α-germanium selenide (space group Pnma) | r2SCAN+rVV10 | sliding barrier ΔE_slide: 6.22 meV/Å² | interlayer slip barrier (harder-to-shear interface if there are two): 6.22 meV/Å²
germanium disulfide (GeS2) (space group Pmc21) | r2SCAN+rVV10 | sliding barrier ΔE_slide: 0.61 meV/Å² | interlayer slip barrier (harder-to-shear interface if there are two): 0.61 meV/Å²
palladium ditelluride (PdTe2) (space group R-3m) | optB86b-vdW | sliding barrier ΔE_slide: 13.26 meV/Å² | interlayer slip barrier (harder-to-shear interface if there are two): 13.26 meV/Å²